DFT results

When BaGaIn$_2$NaP$_4$ (No. 111) is calculated with PBE (remark: doubtful: the cell and its end members may not have kept one structure), the ΔH$_{mix}$ relative to NaBaIn$_3$P$_4$ (P$\bar{4}$3m) and NaBaGa$_3$P$_4$ (P$\bar{4}$3m) is -11.43 meV per atom.